DFT results

[r2SCAN+rVV10] Ac2Ni2I in P-6m2: first-neighbor distance r(Ni–Ni) = 2.41 Å, minimum Ac–Ni interatomic distance = 3.08 Å, minimum Ac–I interatomic distance = 3.63 Å
[r2SCAN+rVV10] potassium copper niobium selenide KCu2NbSe4 in Ama2: minimum Cu–Se interatomic distance = 2.41 Å, minimum Nb–Se interatomic distance = 2.41 Å, minimum K–Se interatomic distance = 3.39 Å
[DFT (r2SCAN)] Nb-Fe compound NbFe3 in Fm-3m: first-neighbor distance r(Fe–Fe) = 2.57 Å, minimum Nb–Fe interatomic distance = 2.57 Å
[r2SCAN+rVV10] barium zirconium selenide Ba2ZrSe4 in P21/m: minimum Zr–Se interatomic distance = 2.51 Å, minimum Ba–Se interatomic distance = 3.25 Å
[r2SCAN+rVV10] NaLaS2 in R-3m: minimum La–S interatomic distance = 2.89 Å, minimum Na–S interatomic distance = 2.97 Å
[DFT (r2SCAN)] Ba-Ca-Rh compound BaCa3Rh in P1: minimum Ca–Rh interatomic distance = 2.77 Å, minimum Ba–Rh interatomic distance = 2.94 Å
[DFT (r2SCAN)] Hf2TiNi2Pd2As4 in Pm: minimum Ni–As interatomic distance = 2.37 Å, minimum Pd–As interatomic distance = 2.49 Å, minimum Ti–As interatomic distance = 2.49 Å, minimum Hf–As interatomic distance = 2.71 Å
[DFT (r2SCAN)] Y-Sc-Hf compound YSc4Hf in Amm2: first-neighbor distance r(Sc–Sc) = 3.20 Å, minimum Sc–Hf interatomic distance = 3.21 Å, minimum Y–Sc interatomic distance = 3.32 Å